{"compound": "Cr2AlB2 MAB phase", "method": "r2SCAN+rVV10", "calculated electronic band gap [eV]": 0.0}
{"compound": "TaPtCuZn", "space_group": "F-43m", "system": "(110) slab, 4.3 Å film", "method": "DFT-r2SCAN", "calculated electronic band gap [eV]": 0.0}
{"compound": "BaRuV2O8", "space_group": "P-3m1", "method": "DFT-HSE06", "calculated electronic band gap [eV]": 0.0}
{"compound": "ZrTiS2Se2", "space_group": "P2/m", "system": "sheet, 1 layer", "method": "DFT (LDA)", "calculated electronic band gap [eV]": 0.0}